Simulation summary

MgMn5SSe5 (Cm, No. 8) by SevenNet-0 (machine-learned potential) (remark: not the ground state) => mean atomic volume 19.9 Å³/atom
Ga2AlB3N2P4 (Cm), -0.75% biaxial strain in the (001) plane by HSE => theoretical band gap E_g 1.00 eV
Mg2Cu3S4Te (R3m, No. 160), +1.5% uniaxial strain along [0001] by PET-OMat-S (machine-learned potential) => lowest optical phonon frequency at Γ (imaginary shown as negative) 22.55 1/cm
Hf3Zr (Pmm2, No. 25) by GGA-PBEsol (remark: without LO-TO splitting) => ω_max(Γ) 166 1/cm